Calculated properties

Formula; Symmetry; Theory; Remark; Density of states within about 0.4 eV of the Fermi level [states/eV per atom]
zirconium platinum silicide (ZrPt6Si4); P-6m2; DFT (r2SCAN); doubtful: the average over energy may be far from the value at the Fermi level itself, and can even change the other way; 0.319